DFT results

Formula; Symmetry; System; Functional; ω_E (stiffest axis, all other atoms clamped) [cm-1]
BN (boron nitride); F-43m, no. 216; carbon-vacancy pair (C_B–V_N), charge +1, C3v symmetry, atom: the defect's C, with 3 N as neighbours; PBEsol at r²SCAN's lattice; 916
θ-alumina; -; silicon-vacancy pair (Si_Al–V_Al), charge -2, C2h symmetry, atom: the defect's Si, with 6 O as neighbours; HSE06 at r²SCAN's lattice; 654